{"formula": "tetragonal Ta₂VRh", "sg": "P4/mmm, No. 123", "xc": "optB88-vdW", "remark": "doubtful: it includes the strain energy of another functional's geometry", "heat of formation [eV atom⁻¹]": -0.32}